We ran rev-vdW-DF2 on the reaction Si3H8* → SiH3SiH2* + SiH3* on Ru/Si-terminated CsCl-type RuSi(110) (remark: the barrier may be too low, as DFT didn't follow the whole path; it probably has a faster way to split) and found that its length of the breaking Si-Si bond at the TS is 3.81 Å, its modulus of the imaginary harmonic frequency of the transition structure on a rigid slab is 57 cm⁻¹, its q_ads(TS), net Bader charge is 0.30 e and its ZPE correction to the forward barrier is -0.05 eV.
When the reaction SiH3SiH* → SiH3* + SiH* on Si-terminated TiSi(210) (axes b < c < a) is calculated with rev-vdW-DF2, the length of the breaking Si-Si bond at the TS is 3.65 Å, the modulus of the imaginary harmonic frequency of the transition structure on a rigid slab is 45 cm⁻¹, the q_ads(TS), net Bader charge is -0.83 e and the ZPE correction to the forward barrier is -0.04 eV.
We ran rev-vdW-DF2 on the reaction Si2* → 2 Si* on Si-terminated C54-TiSi2(111) (remark: the saddle has no imaginary mode on a rigid slab; the surface itself rearranges) and found that its length of the breaking Si-Si bond at the TS is 3.00 Å, its q_ads(TS), net Bader charge is -0.23 e and its ZPE correction to the forward barrier is -0.02 eV.
When the reaction SiSiSi* → Si2* + Si* on Rh(211) is calculated with rev-vdW-DF2 (remark: the barrier may be too low, as DFT didn't follow the whole path), the length of the breaking Si-Si bond at the TS is 3.66 Å, the modulus of the imaginary harmonic frequency of the transition structure on a rigid slab is 100 cm⁻¹, the q_ads(TS), net Bader charge is 1.93 e and the ZPE correction to the forward barrier is -0.01 eV.
We ran rev-vdW-DF2 on dissociation of adsorbed Si₂ into 2 adsorbed Si atoms on Ir(111) (remark: an earlier saddle may be higher; a reactant or product has no intact minimum) and found that its length of the breaking Si-Si bond at the TS is 3.55 Å, its modulus of the imaginary harmonic frequency of the transition structure on a rigid slab is 109 cm⁻¹ and its q_ads(TS), net Bader charge is 1.87 e.
When SiH₃SiH₂SiH₂ dissociation into SiH₂SiH₂ and SiH₃ on the Si-terminated (011) surface of MnP-type RhSi (lattice axes b < a < c) is calculated with rev-vdW-DF2, the length of the breaking Si-Si bond at the TS is 2.88 Å, the modulus of the imaginary harmonic frequency of the transition structure on a rigid slab is 227 cm⁻¹, the q_ads(TS), net Bader charge is 0.37 e and the ZPE correction to the forward barrier is -0.03 eV.
We ran rev-vdW-DF2 on bond cleavage in SiH₃SiH₂SiH₂* yielding SiH₃SiH₂* and SiH₂* on the Sc/Si-terminated (010) facet of ScSi (axes chosen so that c < a < b) and found that its length of the breaking Si-Si bond at the TS is 2.84 Å, its modulus of the imaginary harmonic frequency of the transition structure on a rigid slab is 132 cm⁻¹, its q_ads(TS), net Bader charge is -1.54 e and its ZPE correction to the forward barrier is -0.06 eV.
When the reaction Si2H6* → 2 SiH3* on Si-terminated CoSi2(111) precovered with 3.6 CO per nm² (1.12 nm² cell) is calculated with rev-vdW-DF2, the length of the breaking Si-Si bond at the TS is 2.62 Å, the modulus of the imaginary harmonic frequency of the transition structure on a rigid slab is 211 cm⁻¹, the q_ads(TS), net Bader charge is 0.12 e and the ZPE correction to the forward barrier is 0.00 eV.